Computed values

amorphous SiO2 with 4.1 Si-CH3 groups/nm², O atom (in C5H2F6O2; bonded to H and C; donating an H bond to O) of reacted hexafluoroacetylacetone (enol) (turned into C6H5F6O2 (with CH3 from the slab, on Si)), coverage 0.69 per nm² | r2SCAN ΔSCF on r2SCAN+rVV10 geometries (remark: not checked against measurements; one small patch, and a learned potential made the glass; other products may be lower) | core-level O 1s binding-energy shift (relative to O bonded to H and C in gaseous Hhfac) -1.85 eV | initial-state part of the O 1s shift (relative to O bonded to H and C in gaseous Hhfac) -1.18 eV | final-state (screening) part of the O 1s shift (relative to O bonded to H and C in gaseous Hhfac) -0.67 eV
Si(110) surface with all other surface sites capped by H, reaction SiH2Cl2(g) → SiH2Cl* + Cl* (dissociative adsorption) at two bonded surface atoms (bare Si and bare Si), 1.25 nm² cell | HSE06-D3(BJ)//r2SCAN+rVV10 with a ωB97M-V cluster correction (remark: r2SCAN+rVV10 missed its lab check on barriers) | forward reaction barrier from the adsorbed state 0.10 eV | apparent activation energy (TS relative to the separated reactants) -0.40 eV | backward reaction barrier 1.95 eV | Ea,overall (largest energy increase from any state to a later one) 0.10 eV
CH3CHC* → CH2CHC* + H* on Mo(321) | harmonic transition-state theory on optB88-vdW//rev-vdW-DF2 (remark: the same calculation in rev-vdW-DF2 missed its lab check on barriers) | log10(k1/s⁻¹), forward step, T = 200 °C 11.6 | log10(k1/s⁻¹), forward step, T = 300 °C 11.8 | log10(k1/s⁻¹), forward step, T = 400 °C 12.0 | log10 of the backward rate constant in site⁻¹ s⁻¹ at 300 °C and unit coverages 3.9
gas-phase ion-pair formation e⁻ + SiMe2(CF3) → SiMe(CF3)⁻ + CH3⁺ + e⁻ | ωB97M-V//ωB97X-D3(BJ) (remark: not checked against measurements) | thermodynamic threshold (T = 0 K) 11.08 eV
zinc-blende SiGe in F-43m, vacancy of Si, an ordered alloy, net spin 3 μB at charge -1 and 2 μB at charge -2 | HSE06 + one-dimensional multiphonon theory (remark: the spin is unsure; from an extrapolated curve; other routes probably dominate; such values missed their lab check badly, and real capture can be far faster) | direct multiphonon hole capture cross-section at room temperature, charge state -2 6.7e-22 cm² | direct multiphonon hole capture cross-section at 450 K, charge state -2 1.3e-19 cm² | direct multiphonon rate coefficient for hole capture at room temperature into the defect with initial charge q = -2 1.2e-14 cm³/s | apparent activation energy Eσ for hole capture at charge -2, from the cross-section near 300 K 0.37 eV
a-InGaZnO4 (cooling rate 270 K/ps), O atom (neighbours Ga at 1.78 Å (which has 4 O), Ga at 1.95 Å (5 O), Ga at 1.96 Å (5 O)), defect-free, quenched sample 7 | r2SCAN ΔSCF (remark: not checked against measurements; a learned potential made the glass) | O 1s core-level shift (CLS) from the mean O binding energy in the pristine film -0.11 eV
single Ta adatom on a free-standing pristine 1H-MoSe2 monolayer | rev-vdW-DF2 on r2SCAN+rVV10 geometries (remark: not checked against measurements; the top is a crossing of two electronic states; the highest hop lies on one face, not in the crossing; a lower state that displaces an atom of the sheet isn't counted) | penetration barrier through the sheet from the most stable site 1.93 eV
wurtzite-phase AlN in which 12.5% of the cations are replaced by magnesium and 12.5% by hafnium, with every second basal cation layer left undoped, stress-free, Al36Mg6Hf6N48 cell | r2SCAN+rVV10 | effective CN of Al 3.9 | average bond length lav of Al 1.904 Å | effective CN of Mg 3.9 | average bond length lav of Mg 2.025 Å | effective CN of Hf 3.9 | average bond length lav of Hf 2.028 Å
nitrogen vacancy near the Si4O5N2/Si(001) interface, 1.7 Å into the amorphous Si4O5N2 from interface 1, at a site bonded to 3 Si | HSE06 (remark: one site in one model; one charge is only metastable; a lower state of another sort isn't counted; this method missed its lab check) | (+1/0) charge transition level above the Si VBM 1.25 eV | distance of the (+1/0) trap level below EC of Si -0.13 eV | (+1/0) charge transition level above the VBM of amorphous Si4O5N2 3.70 eV | E_CBM(a-Si4O5N2) − ε(+1/0) 2.31 eV
splitting of Ru(CO)4(NH3)⁺ in vacuum into neutral Ru(CO)4 and the NH3 cation | ωB97M-V//ωB97X-D3(BJ) (remark: not checked against measurements) | 0 K dissociation energy 4.36 eV
gas-phase reaction W(NMe2)5 → W(NMe2)4 + NMe2 | ωB97M-V//PBE0-D3(BJ) (remark: not checked against measurements) | bond dissociation enthalpy at 298 K 191.5 kJ mol⁻¹ | reaction Gibbs energy, ΔrG, at T = 298 K and p = 1 bar 130 kJ mol⁻¹ | reaction Gibbs energy, ΔrG, at T = 500 K and p = 1 bar 90 kJ mol⁻¹ | reaction Gibbs energy, ΔrG, at T = 700 K and p = 1 bar 51 kJ mol⁻¹
reaction Ta(CH3C(CH2)(CH3)N)* → Ta* + CH3C(CH2)(CH3)N* on N-terminated ε-TaN(10-11) | rev-vdW-DF2 | Ta-N separation at the saddle point for the dissociating bond 3.17 Å | modulus of the imaginary harmonic frequency of the transition structure on a rigid slab 126 cm^-1 | net charge on the adsorbate at the saddle point (Bader partitioning) -0.53 e | ZPE difference between transition state and initial state -0.06 eV
loss of the CH3NC(CH2)NCH3 ligand from Ru(CH3NC(CH2)NCH3)* to the Ru(10-11) surface, leaving Ru* | rev-vdW-DF2 (remark: this method missed its lab check) | forward activation barrier from the adsorbed reactant 0.76 eV
oxygen vacancy in amorphous In–Ga–Zn–O (In:Ga:Zn = 1:4:1), 174-atom sample no. 2 | HSE06 (relaxed in HSE06) + transition-state theory with r2SCAN prefactors (remark: a learned potential made the glass; not checked against measurements) | effective activation energy of defect diffusion, charge state +2, 100 to 400 °C 1.14 eV | log10 of the diffusion pre-exponential factor D0 in cm²/s, charge state +2, 100 to 400 °C -1.9
a-Ga-Zn-O (cation ratio Ga:Zn = 1:5), O atom (neighbours Zn at 1.83 Å (which has 3 O), Zn at 2.00 Å (4 O), Zn at 2.01 Å (4 O), Zn at 2.18 Å (4 O); 2.49 Å from the defect) at an O vacancy (charge +1; the missing O was bonded to 4 Zn; nearest metals Zn at 2.0 Å, Zn at 2.0 Å, Zn at 2.1 Å, Zn at 2.2 Å and Zn at 2.8 Å) | LAK on r2SCAN geometries (remark: not checked against measurements; a learned potential made the glass; it may ionize in a larger cell; this form is never the stable one in HSE06) | ¹⁷O Fermi contact term -46.8 MHz | principal value of A(¹⁷O) with the smallest magnitude -41.5 MHz | intermediate-magnitude principal value of the ¹⁷O hyperfine tensor -41.6 MHz | largest-magnitude ¹⁷O A-tensor principal component -57.2 MHz
C in Fd-3m, Pd on C's site | DD-RSH-CAM (remark: a charge may not be stable) | lowest stable charge state q -2 e
bare Cu(111), reaction Ru(EtCp)2 → Ru(EtCp)* + EtCp* (Ru(EtCp)2 = bis(ethylcyclopentadienyl)ruthenium) at a full inhibitor layer of iodoethane (bound by EtI → C2H5* + I*; 2.7 per nm²), 1.48 nm² cell, gas at 10 Pa | transition-state theory on optB88-vdW//r2SCAN+rVV10 (remark: not checked against measurements; a surface atom is drawn up, over an unknown barrier; from a constrained structure, not a true saddle; the final products' energy is unknown; with estimated vibrations) | log10 of the net rate per site in s⁻¹ at 150 °C, for this reaction in the absence of competing ones -23.9 | log10 of the net rate per site in s⁻¹ at 250 °C, for this reaction in the absence of competing ones -19.5 | log10 of the net rate per site in s⁻¹ at 350 °C, for this reaction in the absence of competing ones -16.4
RhF* dissociation to Rh* and F* on Rh(111) at a preadsorbed B coverage of 23.8 nm⁻², 1.01 nm² cell | r2SCAN+rVV10//rev-vdW-DF2 (remark: the same calculation in rev-vdW-DF2 missed its lab check on clean surfaces' barriers; the surface itself rearranges; the layer rearranges into a lower form than its reference; an adsorbed state may be short-lived; the layer has a lower arrangement that the search missed; the saddle has no imaginary mode on a rigid slab; counts from the reactant's rearranged layer; the slab's lower magnetic state isn't used) | Ea,rev (from separately adsorbed products) 1.80 eV
reaction in water in which ethaneperoxoic acid oxidizes the germanium cluster model GeH(GeH3)2-H at its Ge–H bond, 3 further explicit waters, etchant at 1 mol/L, one-step oxidation | PBE0-D3(BJ)/SMD//B3LYP-D4 (remark: this method missed its lab check; B3LYP-D4 and ωB97M-V disagree, so the saddle may be misplaced; ωB97M-V's barriers for Ge and SiGe are far above those from measured etch rates) | Gibbs free energy barrier at 25 °C (largest rise from the reactants or any preceding minimum) 96.1 kJ mol⁻¹ | log10(k_Eyring/s⁻¹) per bond at 25 °C with 1 mol/L etchant -4.0
ZnO in P63mc, mixed threading dislocation, Burgers vector 1/3⟨11-23⟩, line along [0001], glide plane (1-100), core structure: 5/7 ring, dipole array with cores 18 Å apart | r2SCAN (remark: the same calculation in HSE06 missed its lab check) | highest occupied level relative to the bulk VBM (bulk band gap 1.26 eV) 0.15 eV | lowest unoccupied level relative to the bulk VBM (bulk band gap 1.26 eV) 1.15 eV
the reaction CH3Cl* → CH3* + Cl* on Si-terminated TiSi(210) (axes b < c < a) | optB88-vdW//rev-vdW-DF2 (remark: the same calculation in rev-vdW-DF2 missed its lab check) | forward activation barrier from the adsorbed reactant 0.93 eV | ETS − E(gas-phase reactant) 0.16 eV
hydroxylated monoclinic ZrO2 (-111) surface with a bridging OH density of 4.5 nm⁻², reaction MoCl5 → MoCl4* + Cl* at a full inhibitor layer of acetic acid (bound by AcOH + OH* → C2H3O2* + H2O; 4.5 per nm²), 1.33 nm² cell | optB88-vdW//r2SCAN+rVV10 (remark: not checked against measurements; a higher saddle may lie on the way; an unconfirmed saddle; other bonds change too) | apparent barrier (transition state vs. separated reactants) 0.14 eV | transition-state energy relative to the adsorbed state 1.01 eV | ΔETS, inhibited minus uninhibited surface, each at its best site 2.87 eV
gas-phase dissociative ionization e⁻ + InMe2(NMe2) → InMe(NMe2)⁺ + CH3 + 2 e⁻ | r2SCAN-D4//ωB97X-D3(BJ) (remark: not checked against measurements) | thermodynamic threshold (T = 0 K) 8.63 eV
reaction Ir(hfac)* → Ir* + hfac* on Ir(211), hfac: hexafluoroacetylacetonate | rev-vdW-DF2 (remark: this method missed its lab check; the barrier may be too low, as DFT didn't follow the whole path) | forward activation barrier from the adsorbed reactant 0.72 eV
H-capped GaP(001)-2×2, reaction PH3(g) + H* → PH2* + H2(g) (exchange with a surface group; the molecule's H atom bonds to the surface group's H atom, and the rest of the molecule stays on the surface) at a surface P atom, one H on each dimer, 1.18 nm² cell | transition-state theory on ωB97M-V//r2SCAN+rVV10 (remark: not checked against measurements) | log10 of the number of barrier crossings per second per free site from the gas at 1 Torr, 400 °C -14.2 | log10 of the number of barrier crossings per second per free site from the gas at 1 Torr, 550 °C -11.1 | log10 of the number of barrier crossings per second per free site from the gas at 1 Torr, 700 °C -9.0 | log10 k_ads→TS (k in s⁻¹) at 400 °C -7.3 | log10 k_ads→TS (k in s⁻¹) at 550 °C -4.0 | log10 k_ads→TS (k in s⁻¹) at 700 °C -1.6
amorphous HfO2 with 6.7 OH per nm², (cyclopentadienyl)tris(dimethylamido)hafnium adsorbed on a full inhibitor layer of benzenethiol (bound by PhSH + OH* → C6H5S* + H2O; 4.2 per nm²), less one molecule per cell,, 1.19 nm² cell, gas at 10 Pa | transition-state theory on rev-vdW-DF2//r2SCAN+rVV10 (remark: not checked against measurements; one patch of a glass that a learned potential made; with estimated vibrations) | log10 of the fractional coverage of physisorbed or chemisorbed intact molecules in equilibrium with the gas at 250 °C, not counting reactions -8.8
Mn on the Ni site at the Σ3 (112)[1-10] symmetric tilt grain boundary of CsCl-type NiAl, 1.24 solute atoms per nm² | LDA + Landauer transport (remark: the same calculation in r2SCAN missed its lab check on pure metals' clean boundaries; what a magnetic solute adds depends strongly on the functional; may not be converged) | RA_↑ 0.613 fΩ m² | spin-down specific resistance 1.21 fΩ m²
amorphous multicomponent oxide with In, Ga and Zn cations in a mole ratio of 1:2:1, O atom (bonded to 2 In and 2 Ga; 3.11 Å from the defect) at interstitial H (charge -1; as a hydroxyl; nearest metals Ga at 2.5 Å, Ga at 2.6 Å, Ga at 2.6 Å, Ga at 2.6 Å and In at 2.6 Å) | r2SCAN (remark: not checked against measurements; a learned potential made the glass; metals trap two of the electrons, and in HSE06 such forms are almost never as stable as charge +1; without the cell's charged background, about 0.2 eV higher per unit of positive charge; with the core hole its sign may differ) | initial-state O 1s core-level shift (CLS) from the mean O binding energy in the defect-free film 0.04 eV | O 1s binding energy shift without final-state effects, relative to the same atom in the absence of the defect -0.56 eV
Ti(OiPr)4 adsorbed on bare Co(0001), coverage 0.68 per nm², intact | rev-vdW-DF2 | length of the shortest adsorbate-to-surface O-Co bond 2.09 Å
amorphous multicomponent oxide with In, Ga and Zn cations in a mole ratio of 4:2:3, In atom (bonded to 4 O and 1 H; to 5 O without the defect; 2.08 Å from the defect) at an O vacancy holding one H (charge +1; as H on metal; the missing O was bonded to 3 In; nearest metals In at 2.1 Å, In at 2.2 Å, In at 2.4 Å, In at 3.1 Å and In at 3.2 Å) | r2SCAN (remark: such values missed their lab check, which had only other elements; a learned potential made the glass) | ¹¹⁵In quadrupole coupling C_Q (eQV_zz/h) 223 MHz | asymmetry ηQ of the quadrupole coupling tensor 0.44
(0001) surface of LaF3, reaction La(CH3COO)2* + F* → La vacancy + LaF(CH3COO)2(g) at a top La atom (originally bonded to 9 F), 1.33 nm² cell | ωB97M-V//r2SCAN+rVV10 (remark: not checked against measurements) | etch product desorption energy 6.52 eV
α-Al2O3, substitutional Ir impurity at the Al site, net spin 0 μB at charge 0 and 1 μB at charge -1 | HSE06 | (0/-) level relative to the valence band maximum 6.38 eV | (0/-) level's depth below the conduction band minimum 1.74 eV